DFT results

a-HfO₂, reaction Hf-O + H2 → Hf-H + H-O of one molecule with one Hf-O bond, at one representative 2 Å Hf–O bond, attacked Hf coordinated by 5 O, leaving O by 4 Hf at 102°, 108° and 123° to that bond / r2SCAN on r2SCAN+rVV10 geometries (remark: barely checked against measurements; a learned potential made the glass; other bonds change too; probably about 0.2 eV too low, to judge by coupled cluster on molecules; the search is unsure in glasses with a metal; includes the molecule's move from another atom, where it may react more easily; the attacked bond doesn't fully break; a higher saddle may lie on the way) / barrier to reaction from the molecule's energetically most favourable state beside the bond 0.74 eV
OH-terminated α-cristobalite SiO₂(101) (4.9 single silanols/nm²), etch step (*CH2)2(*O)SiF + HF(g) + H2O(g) → (*CH2)(*O)SiF2 + *CH3 + H2O(g) (HF breaking the Si-C back bond, with H2O as the proton's relay; CH2 in place of two of the site's O neighbours), 1.63 nm² slab cell / ωB97M-V//r2SCAN+rVV10 with a CCSD(T) cluster correction (remark: r2SCAN+rVV10 missed its lab check on barriers) / activation energy Ea, referenced to the adsorbed state 2.42 eV / transition state energy with respect to the separated reactants 1.23 eV / reverse reaction barrier with the products still adsorbed 2.70 eV
Cl-passivated Si(001)-(2×1), reaction GeH4(g) + Cl* → H* + GeH3Cl(g) (exchange with a surface group; the two bonds swap partners) at a surface Ge atom next to Si, in-plane supercell area 2.36 nm² / r2SCAN+rVV10 (remark: not checked against measurements) / Ea (relative to the adsorbed state) 1.40 eV / ETS relative to separated reactants 1.26 eV / reverse activation barrier measured from the adsorbed final state 1.21 eV / max(Ej − Ei) over all states i and later states j of the reaction path, including the desorbed state 1.40 eV
otherwise H-covered GaN(0001), strained by −3.0% in its plane, reaction NH2* + H* → NH3(g) (recombinative desorption) at two neighbouring top atoms (Ga-NH2 and Ga-H), H on three top atoms in four, 0.99 nm² cell / HSE06-D3(BJ)//r2SCAN+rVV10 (remark: r2SCAN+rVV10 missed its lab check on barriers; the surface rearranged as it relaxed) / E_act 1.84 eV / reverse activation barrier measured from the adsorbed final state 0.46 eV / max(Ej − Ei) over all states i and later states j of the reaction path, including the desorbed state 3.09 eV